compound  space group  system  theory  remark  result
hafnium zirconate (HfZrO4)  Pc  complex formed by Ga on the Hf site and H in an interstitial position (Ga_Hf–H_i), polar orthorhombic phase, Hf and Zr in alternate (001) planes, charge -2, atom: Hf with 1 H at 1.98 Å and 7 O at 2.06 to 2.47 Å, 2.0 Å from the defect  HSE06 ΔSCF on r²SCAN geometries  such values missed their lab check, which had only other elements; the frozen core may make Hf's shifts 10 to 20% too large  Hf 4f BE shift vs. pristine crystal -0.46 eV
a-HfO2-coated a-SiO2 (model structure 2)  -  Hf atom (bonded to 6 O at 1.97 to 2.15 Å; 4.0 Å into the amorphous HfO2 from the interface) in a stack  PBEsol ΔSCF on HSE06 geometries  atoms' shifts narrowly missed their lab check; one small model of the interface; the frozen core made Hf's shifts 21% too large in test molecules  Hf 4f BE shift (reference: mean peak position inside the amorphous HfO2 film) -0.30 eV; initial-state shift ΔE_B of the Hf 4f level relative to its mean in the interior of the amorphous HfO2 -0.39 eV; screening contribution to the Hf 4f binding energy shift relative to the average in the amorphous HfO2 interior 0.09 eV